Calculated properties

- CdHgZn3Se5 (space group R3m): r²SCAN density 5.942 g/cm³, mean distance to the nearest neighbour 2.508 Å, lattice constant a 4.130 Å, lattice constant c 51.30 Å, mean distance from the Se site to its 4 nearest neighbours 2.545 Å